Computed values

r2SCAN-D4/SMD//B3LYP-D4 with 12 explicit outer waters predicts that the aqueous-phase ligand exchange [Cu(H2O)6]²⁺ + H2PO2⁻ → [Cu(H2PO2)(H2O)5]⁺ + H2O (ligand, in any protonation state: hypophosphite) (remark: the same calculation in ωB97M-V/SMD missed its lab check; the method's mean absolute error on like measurements is 1.9 log units) has a log10 of the complex formation constant at 25 °C of 3.2.
ωB97X-D3(BJ) predicts that gaseous C2F3I (name: trifluoroiodoethylene) has a zero point energy (ZPE) of 0.530 eV, a lowest normal-mode frequency (harmonic) of 148 cm-1 and a highest harmonic frequency of 1854 cm-1.
HSE06 on r2SCAN geometries predicts that an O atom (bonded to 3 In and 1 Zn at 2.01 to 2.16 Å) in amorphous In-Ga-Zn oxide (In:Ga:Zn = 10:1:1) (defect-free, quenched sample 1) (remark: such values missed their lab check; a learned potential made the glass) has a NQCC C_Q for ¹⁷O of 3.25 MHz.
B2GP-PLYP-D3(BJ)//ωB97X-D3(BJ) predicts that the gas-phase dissociative electron attachment e⁻ + SH(NMe2) → SH⁻ + NMe2 (remark: not checked against measurements) has a 0 K thermochemical threshold energy of 0.27 eV.